Simulation summary

Compound; Space group; System; Functional; Remark; Result
dissociation of adsorbed HCO into adsorbed CO and H on Mo(111); -; -; rev-vdW-DF2; not checked against measurements; ΔE_rxn (species adsorbed separately) -0.59 eV
NiAl; Pm-3m; (3 -1 1) surface, unreconstructed, vicinal to Al-ended (100), third lowest-energy edge termination in PBEsol at midway chemical potentials, whose least coordinated atom is Al with 4 neighbours, with 1 more Al atom per period than the crystal and its terraces would have; PBEsol; not checked against measurements; workfunction 4.4 eV
bare amorphous InGaZnO4 substrate; -; C atom (bonded to O and 2 C) of intact adsorbed hexafluoroacetylacetone (enol), adsorption density 0.86 nm⁻²; r2SCAN on r2SCAN+rVV10 geometries; "one small patch, and a learned potential made the glass; at best metastable, as a reacted form is lower; a bond of the surface opens"; "ground-state Bader charge of C 0.62 e; Bader charge on core-ionised C, counting the hole's positive charge -0.52 e; Bader electrons gained by the adsorbate upon core-hole creation (overestimates the charge transfer) 0.22"
zinc blende Si0.5Ge0.5; F-43m; phosphorus substituting for silicon, ordered alloy, lowest-energy configuration for each charge state; r2SCAN; "the same atoms are lower as another defect; not checked against measurements"; principal value of the isotropic elastic dipole tensor, P, for q = +1 and EF = E_VBM (positive = expansive) -0.3 eV
the gas-phase abstraction Pt(MeCp)(CH3)3 + NH2 → Pt(cyclo[C(CH2)CHCHCHCH])(CH3)3 + NH3; -; -; r2SCAN-D4//ωB97X-D3(BJ); the same calculation in ωB97M-V missed its lab check on transition metals' reaction enthalpies; reaction enthalpy ΔHr (298 K) -69.3 kJ mol⁻¹
m-phase HfO2 (P21/c), Sc dopant at 6.25% of cation sites, O vacancies at 1.56% (charge-compensating) and 1.56% (uncompensated) of O sites; -; fully relaxed Hf30Sc2O62 supercell, one special quasi-random structure; HSE06 on r2SCAN+rVV10 geometries; not checked against measurements; energy above the polar orthorhombic phase (Pca2_1) -63.6 meV per formula unit
gaseous SiMe2(CF3)⁺; -; singlet, cation of: dimethyl(trifluoromethyl)silicon; ωB97X-D3(BJ); -; "shortest center-to-ligand Si-C distance 1.811 Å; longest Si(center)–C(ligand) distance 1.929 Å; narrowest C–Si–C angle 115 degrees; θ_max(C–Si–C) 129 degrees"
gaseous InMe2(O2CH); -; name: (formato)dimethylindium; ωB97X-D3(BJ); -; E_ZPE 2.594 eV
low quartz (SiO2); -; vanadium substituting for silicon, most favourable atomic arrangement for each defect charge; DD-r2SCAN; "the supercell may bias an open shell's anisotropy; not checked against measurements"; "P_min (q = 0), lowest principal value of the elastic dipole tensor Pij (P > 0 for expansion) 0.2 eV; intermediate eigenvalue of the elastic dipole tensor in charge state 0 (positive for lattice expansion) 1.1 eV; largest eigenvalue of the defect force-dipole tensor at charge 0 (positive when the defect expands the lattice) 5.7 eV"
gaseous Hf(vinyl)(OMe)3; -; name: trimethoxo(vinyl)hafnium; ωB97M-V//ωB97X-D3(BJ); -; "weight of C-centered 2p orbitals in the vertical-ionization hole orbital 57 %; weight of H-centered 1s orbitals in the vertical-ionization hole orbital 16 %; weight of Hf-centered 5d orbitals in the vertical-ionization hole orbital 8 %; weight of O-centered 2p orbitals in the vertical-ionization hole orbital 5 %; weight of C-centered 2s orbitals in the vertical-ionization hole orbital 5 %; weight of Hf-centered 6s orbitals in the vertical-ionization hole orbital 4 %"
B2 RuAl; -; -; RPBE; not checked against measurements; "ballistic conductance per unit area across the (001) plane 1.24 ×10¹⁵ S/m²; ballistic conductance per unit area across the (110) plane 1.33 ×10¹⁵ S/m²; ballistic conductance per unit area across the (111) plane 1.35 ×10¹⁵ S/m²; orientation-averaged ballistic conductance per unit area 1.31 ×10¹⁵ S/m²"
Mg and Sn co-doped wurtzite AlN (4.17% and 4.17% of cation sites, respectively); -; unstressed single-domain crystal, disorder represented by a single Al44Mg2Sn2N48 quasirandom cell; HSE06; not checked against measurements; "piezoelectric stress constant e33 1.55 C/m2; piezoelectric stress constant e31 -0.61 C/m2; piezoelectric stress constant e15 -0.34 C/m2; e31,f -1.08 C/m2"
aqueous conversion of [Ti(C2H5O2)(OH)3] (trigonal bipyramidal, singlet, ligand bound by 1 alcohol O and 1 alcohol OH, protonated at coordinated alcohol O) to [Ti(C2H5O2)(OH)3(H2O)2] (octahedral, singlet, ligand bound by 1 alcohol O, protonated at alcohol O); -; "balanced by liquid water; ligand, in any protonation state: ethylene glycol"; ωB97M-V/SMD//B3LYP-D4 with 12 explicit outer waters and a learned potential's vibrations; "not checked against measurements; unsure by about 10 kJ/mol"; change in standard Gibbs free energy at 25 °C 27.0 kJ mol⁻¹
gas-phase reaction SnH3(NEtMe) → SnH2 + HNEtMe; -; -; PBE0-D3(BJ); -; "modulus of the imaginary harmonic frequency of the transition structure 1324 cm-1; internuclear distance of the partially broken Sn-H bond in the activated complex 1.771 Å; internuclear distance of the partially broken Sn-N bond in the activated complex 2.168 Å; N-H distance of the forming bond at the TS 1.637 Å"
bare W(110) versus amorphous SiO2 with 4.1 OH per nm²; -; "initial uptake of HfCl4 after the inhibitor pyrrole (100 Pa; a full layer wherever it stays), precursor at 10 Pa"; transition-state theory on r2SCAN+rVV10 (no better than guessing on published processes); "this method missed its lab check on sticking probabilities; first steps on ideal surfaces, not a film's selectivity; one patch of a glass that a learned potential made; the slab has a lower form; this approach missed its lab check on selectivity; uptake on SiO2 is rough; uptake on W(110) may be too low"; "log10 of the uptake rate ratio of W(110) to SiO2 at 150 °C -10.0; log10 of the uptake rate ratio of W(110) to SiO2 at 250 °C -9.1; log10 of the uptake rate ratio of W(110) to SiO2 at 350 °C -8.5"
a-InGaZnO (In:Ga:Zn = 10:1:1); -; "O atom (bonded to 4 In; 2.88 Å from the defect) at an O vacancy (charge 0; the missing O was bonded to 2 In and 1 Zn; nearest metals In at 1.7 Å, In at 1.9 Å, Zn at 2.1 Å, In at 3.4 Å and In at 3.5 Å)"; LAK on r2SCAN geometries; "such values missed their lab check; a learned potential made the glass; it may ionize in a larger cell"; electric quadrupole coupling constant C_Q of the O-17 nucleus -0.92 MHz
the gas-phase dissociation Sc(SiMe3)Cl2 → Sc(SiMe3)Cl + Cl; -; -; ωB97M-V//ωB97X-D3(BJ); not checked against measurements; bond cleavage energy at 0 K 5.18 eV
F-terminated amorphous Al2O3 (7.2 F nm⁻²); -; full inhibitor layer of aniline (bound by aniline → aniline*), inhibitor coverage 0.9 nm⁻² (molecules), 1.11 nm² cell; r2SCAN+rVV10; "one more molecule would fit; one patch of a glass that a learned potential made; the slab has a lower form"; "HOMO level of the slab relative to vacuum -6.90 eV; vacuum-referenced conduction band minimum (CBM) of the slab -3.14 eV"
cluster of 3 tungsten atoms on a bare (10-10)-oriented wurtzite ZnO substrate; -; adsorbed without reacting with the surface; PBEsol; "the same calculation in r2SCAN+rVV10 missed its lab check; rests on an intact structure that is metastable against reacting with the surface"; energy of the heaped or upright form less the flat-lying form -0.14 eV
short-circuited SrRuO3/PbTiO3/SrRuO3 (001) capacitor with a tetragonal P4mm film and RuO2-terminated electrodes; -; thickness 13 cation planes, terminated by PbO, SrRuO3 in the cubic perovskite structure strained to match the ferroelectric, abrupt junctions, single-domain state; TASK on r2SCAN+rVV10 geometries; "the same calculation in HSE06 missed its lab check; a band edge is near the Fermi level in r2SCAN+rVV10, so carriers may spill into the film"; "electron Schottky barrier height with polarization pointing away from the interface 1.48 eV; n-type SBH (polarization into the interface) 0.28 eV; p-type Schottky barrier with polarisation pointing away from the interface 0.99 eV; hole injection barrier at the electrode to which the polarization points 2.19 eV"
a-InGaZnO (In:Ga:Zn = 5:1:3); -; O atom (bonded to 2 In, 1 Ga and 1 Zn at 1.89 to 2.27 Å), undefected host, quenched structure no. 3; r2SCAN; "such values missed their lab check; a learned potential made the glass"; "electric quadrupole coupling constant C_Q of the O-17 nucleus 2.03 MHz; quadrupolar asymmetry 0.39"
oxygen interstitial (O_i) in a-In-Ga-Zn-O with In:Ga:Zn = 3:2:1; -; at a site where it rests at charge 0 as a peroxide ion, with O bonded to In at 2.14 Å, In at 2.14 Å, and O bonded to Zn at 1.96 Å, In at 2.24 Å, Zn at 2.30 Å, Fermi level at the conduction band minimum, against ½O2; r2SCAN; "a learned potential made the glass; not checked against measurements, and a related check on crystals missed; one site in one model"; "formation energy in charge state 0 1.03 eV; formation energy in charge state -2 -0.82 eV"
bare TiN(100); -; "reaction Ru(PhEt)(Et-chd) → Ru(PhEt)* + Et-chd* (Ru(PhEt)(Et-chd) = (1-ethyl-1,4-cyclohexadiene)(ethylbenzene)ruthenium) at a full inhibitor layer of pyridine (bound by pyridine → C5H4N* + ½ H2; 4.5 per nm²), less one molecule per cell,, 1.78 nm² cell, gas at 10 Pa"; transition-state theory on r2SCAN+rVV10; "not checked against measurements; from a constrained structure, not a true saddle; with estimated vibrations"; log10 of the reaction probability per surface collision at 250 °C -42.5
gas-phase reaction HfCp2(NMe2)2 → HfCp2H(NMe2) + MeN=CH2; -; -; CCSD(T)//PBE0-D3(BJ); not checked against measurements; ΔrH(298 K) 152.8 kJ mol⁻¹
a-InGaZnO (In:Ga:Zn = 1:1:2); -; O atom (bonded to 3 In and 1 Zn at 2.01 to 2.64 Å), undefected host, quenched structure no. 5; r2SCAN; "such values missed their lab check; a learned potential made the glass"; "electric quadrupole coupling constant C_Q of the O-17 nucleus -2.59 MHz; quadrupolar asymmetry 0.76"
the gas-phase reaction Zr(OEt)4 → Zr(OH)(OEt)3 + C2H4; -; -; transition-state theory on PBE0-D3(BJ); not checked against measurements; "log10 of the first-order rate coefficient at the high-pressure limit, in s⁻¹, at 200 °C -16.0; log10 of the first-order rate coefficient at the high-pressure limit, in s⁻¹, at 300 °C -10.7; log10 of the first-order rate coefficient at the high-pressure limit, in s⁻¹, at 400 °C -6.9"
two-atom system of uncharged N and Br in free space; -; lowest-energy state found, zero impact parameter, as a function of c.m. collision energy; scalar-relativistic LDA; not checked against measurements; "turning-point distance for a collision energy of 1 eV 1.344 Å; turning-point distance for a collision energy of 3 eV 1.294 Å; turning-point distance for a collision energy of 10 eV 1.183 Å; turning-point distance for a collision energy of 30 eV 1.029 Å; turning-point distance for a collision energy of 100 eV 0.819 Å; turning-point distance for a collision energy of 300 eV 0.601 Å"
gaseous AlI3; -; name: aluminium triiodide; ωB97M-V//ωB97X-D3(BJ); -; "vertical IE 9.68 eV; AIE 9.39 eV"
MoSSe/WSe2 heterobilayer with AbA CaC stacking (MoSSe on top, Se-Mo-S from bottom to top); -; stacking notation starts at the bottom, capitals mark anions, common in-plane lattice imposed on the layers; rev-vdW-DF2; "not checked against measurements; sensitive to the choice of valence shells"; "total energy relative to the AbA BcB configuration 0.43 meV per unit cell; interlayer distance between facing atomic planes 3.197 Å"
clean Si(111)-2×2 with adatoms; -; "band of the twist of SiH2 bonded to C and Si (mixed with the rock of CH3 bonded to Si; one mode per cell) at the reacting site after the step SiH3CH3(g) → SiH2CH3* + H* (at an adatom and the nearest rest atom (bare Si and bare Si)), computational cell 1.5 nm² in area"; PBEsol; "not checked against measurements; the product may have lower forms; rough, from few k-points"; IIR per cell (in-plane, x + y) 2.0 km/mol
amorphous indium-zinc oxide (1:1 In:Zn); -; "In atom (bonded to 5 O; 3.41 Å from the defect) at an O vacancy holding two H (charge 0; as two H on metals; the missing O was bonded to 4 In; nearest metals In at 2.1 Å, In at 2.2 Å, In at 2.2 Å, In at 2.3 Å and Zn at 3.5 Å)"; r2SCAN; "not checked against measurements; a learned potential made the glass; with the core hole its sign may differ"; "In 1s binding energy shift in the initial-state approximation, relative to the In mean in the pristine film -0.29 eV; In 1s BE shift (initial state only, same atom, defective minus pristine) -0.08 eV"
β-Ga2O3; C2/m; Cu on Ga's site, on the Ga site with 6 O neighbours at a mean 2.00 Å, net spin 2 μB at charge 0 and 1 μB at charge -1; HISS; "the host also self-traps holes; such barriers missed their lab check, and real ones can be far lower"; "classical hole capture barrier at charge -1 from the configuration coordinate diagram 0.45 eV; Marcus activation energy for hole capture by the defect in charge state -1 0.33 eV"